Simulation summary

Formula & Space group & Theory & Cell volume per atom [Å³/atom] \\
\hline
triclinic C18H10BF2N3 & #2 & r²SCAN+rVV10 & 9.6 \\
orthorhombic Ni2NbB4 & #71 & r2SCAN meta-GGA & 8.6 \\
tetragonal Co4YAs2 & #136 & r2SCAN meta-GGA & 14.2 \\
tetragonal Bi3SrO4Cl3 & #107 & r²SCAN+rVV10 & 18.8 \\